DFT results

crystal & symmetry & case & functional & calculated smallest direct gap [eV] \\
\hline
barium monoferrite (BaFe2S4) & I4/m & +2% [100] uniaxial strain, lateral dimensions fixed & DFT-LDA & 0.565 \\